DFT results

We ran r2SCAN on HSE06 geometries on substitutional phosphorus on the germanium site paired with substitutional yttrium on the germanium site in alpha-quartz germanium(IV) oxide (charge +1, spin 1/2, about C1 symmetry, nucleus: Ge with 4 O at 1.74 Å, 4.42 Å from the atom with the most spin) (remark: a lower, rearranged state exists; the isotropic part lacks core polarization) and found that its isotropic hyperfine coupling A_iso of the ⁷³Ge nucleus is 1.07 MHz and its b(⁷³Ge) (hyperfine tensor with A∥ = a + 2b) is -0.02 MHz.

We ran r2SCAN on HSE06 geometries on Cu on Ge's site in diamond-cubic Ge in Fd-3m (at the measured lattice, charge -2, spin 1/2, about Cs symmetry, nucleus: Ge with 4 Ge at 2.45 to 2.46 Å, 4.1 Å from the atom with the most spin, mean of 2 alike) (remark: probably depends on the cell's size; sensitive to the k-mesh; the isotropic part lacks core polarization) and found that its isotropic hyperfine coupling A_iso of the ⁷³Ge nucleus is -7.59 MHz and its b(⁷³Ge) (hyperfine tensor with A∥ = a + 2b) is -1.88 MHz.